Simulation summary

adsorbate-free monoclinic ZrO2(-111), recoil ejection of Zr from the surface, zirconium at a depth of 0.90 Å from the slab's highest atom, attached through 6 Zr–O bonds, recoiling perpendicularly outward, 0 K, 1.33 nm² cell by r2SCAN+rVV10 on r2SCAN geometries (remark: not checked against measurements; the free atom's calculated spin isn't the real one's) => frozen-atom removal energy (to take neutral Zr far away with every atom frozen) 23.86 eV
CH3-functionalized amorphous SiO2 (4.1 Si-CH3 per nm²), recoil ejection of Si from the surface, silicon at a depth of 5.60 Å from the slab's highest atom, attached through 4 Si–O bonds, recoiling perpendicularly outward, 0 K, 1.45 nm² cell by RPBE on r2SCAN geometries (remark: not checked against measurements; a learned potential made the glass) => frozen-atom removal energy (to take neutral Si far away with every atom frozen) 19.62 eV
hydroxylated monoclinic HfO2(001), with 7.6 bridging OH per nm², then modified (added HCl: 7.6 per nm²), recoil ejection of HCl from the surface, outward-normal kick to the whole HCl, not covalently bound to the surface, Cl topmost, 1.06 nm² surface cell at 0 K by HSE06 on r2SCAN geometries (remark: not checked against measurements) => frozen-atom removal energy (to take neutral HCl far away with every atom frozen) 0.29 eV
clean Ge(100)-p(2×2) (buckled dimers) + 3.1 HF/nm², recoil ejection of GeF from the surface, center-of-mass impulse on GeF along the outward normal, with its Ge atom 1.66 Å below the highest atom and 3 Ge-Ge bonds to the substrate, cell area 1.28 nm², T = 0 K by HSE06 on r2SCAN geometries (remark: the same calculation in r2SCAN missed its lab check on differences between elements' cohesive energies) => frozen-atom removal energy (to take neutral GeF far away with every atom frozen) 5.12 eV